Within ωB97M-V//ωB97X-D3(BJ), gaseous VOBr (name: bromooxovanadium) is found to have a V 4s share of the extra electron's orbital in the relaxed anion of 51 %, a V 3d share of the extra electron's orbital in the relaxed anion of 30 %, a O 2p share of the extra electron's orbital in the relaxed anion of 9 %, a share of the extra electron's orbital in the relaxed anion that lies outside the free atoms' occupied shells of 9 % and a root-mean-square radius of the extra electron's orbital in the relaxed anion of 1.8 Å.